formula	symmetry	system	theory	remark	net magnetization [μB per atom]
Fe3Al2	Fdd2	(010) surface, 12.3 Å film	PBEsol	doubtful: the cells may differ in a second way, such as a distortion that only some of them made, so their differences needn't come from the stated change	1.18
iron antimonide Fe₂Sb₃	R3̄c	(101̄1) slab, 7.8 Å thin film	HSE06	-	1.00